DFT results

| compound | method | remark | log10(kf/s⁻¹) at 200 °C, per site at unit coverages | log10(kf/s⁻¹) at 300 °C, per site at unit coverages | log10(kf/s⁻¹) at 400 °C, per site at unit coverages | log10 of the backward rate constant in site⁻¹ s⁻¹ at 300 °C and unit coverages |
|---|---|---|---|---|---|---|
| cyclo[C(CH2O)CHCHCHCH](ads) + O(ads) → cyclo[C(CHO)CHCHCHCH](ads) + OH(ads) on Pt(111) | harmonic transition-state theory on optB88-vdW//rev-vdW-DF2 | the same calculation in rev-vdW-DF2 missed its lab check on barriers | 1.7 | 3.7 | 5.1 | -0.7 |